Computed values

Pmmn Cu3Al(001) on Pnma MoO3(100) by r2SCAN+rVV10 => smallest cross-interface atomic separation 1.74 Å, interface dipole barrier -1.98 eV
Cr₂AlC(0001)/MnAs(10-10) interface by r2SCAN+rVV10 => smallest cross-interface atomic separation 2.34 Å
TaAs(101)/InSiTe₃(0001) interface by r2SCAN+rVV10 => smallest cross-interface atomic separation 2.71 Å, interface dipole barrier -0.17 eV
Ni₃S₂(10-11)/CsGeI₃(11-20) interface by r2SCAN+rVV10 => smallest cross-interface atomic separation 2.54 Å, interface dipole barrier 0.44 eV